Task: estimate the DFT-r2SCAN result for tetragonal GaCo$_{2}$ (I4/mmm).
Answer: permittivity at 633 nm (ε1) -6.3 and permittivity at 633 nm (ε2) 15

Q: What does DFT-r2SCAN give for SrCaLa2Pt (P4/mmm)?
A: The permittivity at 633 nm (ε1) is -6.5 and the permittivity at 633 nm (ε2) is 13.

Task: estimate the DFT-r2SCAN result for orthorhombic Sn$_{2}$Nb$_{4}$C (Pbam).
Answer: permittivity at 633 nm (ε1) 6.8 and permittivity at 633 nm (ε2) 22

Q: What does DFT-r2SCAN give for cubic RuFeCrGe (F-43m)?
A: The permittivity at 633 nm (ε1) is 17 and the permittivity at 633 nm (ε2) is 35.

Q: What does DFT-r2SCAN give for tetragonal V$_{3}$B$_{2}$ (P4/mbm)?
A: The permittivity at 633 nm (ε1) is 2.7 and the permittivity at 633 nm (ε2) is 24.

Q: What does DFT-r2SCAN give for tetragonal Ag$_{4}$Mg$_{2}$Sr (I4/mmm)?
A: The permittivity at 633 nm (ε1) is -17 and the permittivity at 633 nm (ε2) is 9.6.

Q: What does DFT-r2SCAN give for tetragonal Cu$_{5}$SiSb (P4/mmm)?
A: The permittivity at 633 nm (ε1) is 4.5 and the permittivity at 633 nm (ε2) is 8.8.

Task: estimate the DFT-r2SCAN result for monoclinic ordered RhSn$_{0.25}$Si$_{0.75}$ (Pm).
Answer: permittivity at 633 nm (ε1) 16 and permittivity at 633 nm (ε2) 18

Task: estimate the DFT-r2SCAN result for Ta4Nb5Au (P4/mmm).
Answer: permittivity at 633 nm (ε1) -8.1 and permittivity at 633 nm (ε2) 18

Q: What does DFT-r2SCAN give for cubic IrNb$_{2}$Hf (F-43m)?
A: The permittivity at 633 nm (ε1) is -1.4 and the permittivity at 633 nm (ε2) is 27.

Task: estimate the DFT-r2SCAN result for hexagonal Ti$_{6}$Si$_{2}$S (P-62m).
Answer: permittivity at 633 nm (ε1) -6.3 and permittivity at 633 nm (ε2) 19

Q: What does DFT-r2SCAN give for hexagonal ordered Sc$_{2}$Sn$_{0.5}$Ge$_{0.5}$C (P-6m2)?
A: The permittivity at 633 nm (ε1) is -2.7 and the permittivity at 633 nm (ε2) is 19.

Task: estimate the DFT-r2SCAN result for tetragonal MgThSi$_{2}$ (I4$_{1}$/amd).
Answer: permittivity at 633 nm (ε1) -2.6 and permittivity at 633 nm (ε2) 22

Task: estimate the DFT-r2SCAN result for rhombohedral Al$_{7}$Cu$_{2}$Y$_{2}$La (R-3m).
Answer: permittivity at 633 nm (ε1) 1.3 and permittivity at 633 nm (ε2) 29

Task: estimate the DFT-r2SCAN result for SrPdO(PO4) (C2/c).
Answer: permittivity at 633 nm (ε1) 4.4 and permittivity at 633 nm (ε2) 0.68

Task: estimate the DFT-r2SCAN result for rhombohedral Ag$_{4}$CaSb$_{2}$ (R-3m).
Answer: permittivity at 633 nm (ε1) 15 and permittivity at 633 nm (ε2) 27

Task: estimate the DFT-r2SCAN result for tetragonal CuPtRh$_{2}$ (I-4m2).
Answer: permittivity at 633 nm (ε1) -30 and permittivity at 633 nm (ε2) 37

Task: estimate the DFT-r2SCAN result for monoclinic Ru$_{3}$CoAs$_{8}$ (P2/m).
Answer: permittivity at 633 nm (ε1) 21 and permittivity at 633 nm (ε2) 11

Q: What does DFT-r2SCAN give for tetragonal Cu$_{3}$NiCa$_{2}$Sb$_{4}$ (P-4m2)?
A: The permittivity at 633 nm (ε1) is 6.7 and the permittivity at 633 nm (ε2) is 8.3.

Q: What does DFT-r2SCAN give for tetragonal RhRuSrB$_{2}$ (I-4m2)?
A: The permittivity at 633 nm (ε1) is 9.1 and the permittivity at 633 nm (ε2) is 10.

Task: estimate the DFT-r2SCAN result for rhombohedral ordered PdGa$_{0.75}$Al$_{0.25}$ (R3).
Answer: permittivity at 633 nm (ε1) 4.6 and permittivity at 633 nm (ε2) 23

Q: What does DFT-r2SCAN give for HfTa2Al2 (P4/mbm)?
A: The permittivity at 633 nm (ε1) is 6.7 and the permittivity at 633 nm (ε2) is 14.

Task: estimate the DFT-r2SCAN result for orthorhombic PdMg$_{5}$Y (Cmcm).
Answer: permittivity at 633 nm (ε1) -16 and permittivity at 633 nm (ε2) 16

Task: estimate the DFT-r2SCAN result for monoclinic AlGa$_{3}$Mg$_{3}$ (C2/m).
Answer: permittivity at 633 nm (ε1) 3.6 and permittivity at 633 nm (ε2) 37